r²SCAN+D3(BJ)-ATM gives B2 ZrZn a computed gap between filled and empty levels of 0.000 eV.

LC-ωPBE predicts that the F_i[0] defect in TiV2MoO10 (P4) (28 atoms/cell) has a computed gap between filled and empty levels of 6.428 eV, a net spin moment of the cell of 1 μB and a largest spin moment on one atom of 0.491 μB.

MS2 gives P substituting for S (site 4 of 4) in MnSb2S4 (P-1) (1 in 16) (remark: not the ground state) a computed gap between filled and empty levels of 0.000 eV.

DFT-r2SCAN predicts that the Sr_Cs defect in CsZn4P3 (P4/mmm) (1 in every 4 substituted) has a computed gap between filled and empty levels of 0.000 eV.

DFT-r2SCAN gives the Sr_Sn[0] defect in Sr6Sn2O (P21/c) (36 atoms/cell) (remark: doubtful: the moment doesn't fit the electron count, so bands are partly filled on this k-mesh) a computed gap between filled and empty levels of 0.000 eV.

DFT-PBEsol predicts that Cd substituting for Zn (site 2 of 4) in HgZn2SeTe2 (P3m1) (1 in 12) has a computed gap between filled and empty levels of 0.000 eV.

DFT (LDA) predicts that Si substituting for Al (site 2 of 2) in Ga2AlSb3 (Cm) (25% Si) has a computed gap between filled and empty levels of 0.000 eV.

GW (G₀W₀@r²SCAN) gives the Cd_Mo defect in ε-molybdenum trioxide (1 in every 8 substituted) a computed gap between filled and empty levels of 1.414 eV.

DFT-HSE06 predicts that the Ba_i[0] defect in BaAlGeF (P4/nmm) (32 atoms/cell) has a computed gap between filled and empty levels of 0.000 eV.

vdW-DF3-opt2 gives the Zn_Mg defect in CaMgP (I4/mmm) (1 in every 10 substituted) a computed gap between filled and empty levels of 0.000 eV.

r²SCAN+rVV10 gives a neutral Si vacancy (site 3 of 6) in SiSn (Pmm2) (24-atom cell) a computed gap between filled and empty levels of 0.000 eV.

r²SCAN+rVV10 gives the Pb_In defect (site 1 of 8) in ordered InP0.75Sb0.25 (P1) (1 in every 16 substituted) (remark: doubtful: the moment doesn't fit the electron count, so bands are partly filled on this k-mesh) a computed gap between filled and empty levels of 0.000 eV.

HSEsol predicts that the Br_S defect (3-fold site) in TlCuHfS3 (Cmcm) (1 in every 18 substituted) has a computed gap between filled and empty levels of 0.000 eV.

N12 predicts that GaAl2PSb2 (P3m1) has a computed gap between filled and empty levels of 0.000 eV.

DD-r²SCANH predicts that the Bi_Sr defect in BaSr2AlO4F (I4/mcm) (1 in every 8 substituted) has a computed gap between filled and empty levels of 3.265 eV, a net spin moment of the cell of 1 μB and a largest spin moment on one atom of 0.458 μB.

DFT-PBEsol gives the Sb_S defect in ordered Cd0.25Hg0.5Zn0.25S (I-42m) (1 in every 16 substituted) a computed gap between filled and empty levels of 0.000 eV.